First-principles data

* Br$_3$Cs$_2$Tl [Immm, #71]: vdW-DF2 (remark: doubtful) directionally averaged hole effective mass (harmonic mean) 1.338 m0
* CdGa$_2$ [I4/mmm, #139]: r2SCAN meta-GGA C$_{44}$ 5.83 GPa, Hill-averaged Poisson ratio 0.443, longitudinal sound velocity v$_l$ (polycrystalline) 3.016 km s⁻¹, polycrystalline transverse sound velocity 0.963 km s⁻¹, Debye temperature from elastic constants 121.6 K
* ordered In0.5Ga0.25Al0.25P [R3m, #160]: r2SCAN meta-GGA ρ 4.067 g cm⁻³, avg. NN distance r$_{NN}$ 2.425 Å, a 4.014 Å, c lattice constant 39.52 Å, average of the 4 shortest interatomic distances from the P site 2.464 Å
* ordered PbS$_{0.2}$Se$_{0.8}$ [C2/m, #12], (001) plane strained biaxially by -1%: PET-MAD-S 1.6 (machine-learned potential) strain energy 1.507 meV/atom, average in-plane stress (tensile positive) -0.840 GPa
* AuMgSb [F-43m, #216], (001) plane strained biaxially by -2%: DFT (PBEsol) D(E) averaged from about 0.2 eV below to about 0.2 eV above E$_F$ 0.172 states/eV per atom, Fermi velocity averaged over the Fermi surface 6.944 10⁵ m/s, strain energy 5.229 meV/atom, average in-plane stress (tensile positive) -1.857 GPa
* rorisite (CaClF), (001) plane strained biaxially by -1.2%: HSE06 hybrid DFT wavenumber of the lowest-lying optical phonon at the Brillouin zone centre (negative if imaginary) 137.9 cm-1
* Na$_2$PbSe$_4$Si [I-42m, #121]: WC formation energy per atom -0.78 eV/atom
* CuCNS [P63mc], -3% uniaxial strain along [11-20]: CHGNet 0.3.0+D3(BJ) (machine-learned potential) strain energy -7.933 meV/atom, uniaxial stress (+ tensile, − compressive) 0.111 GPa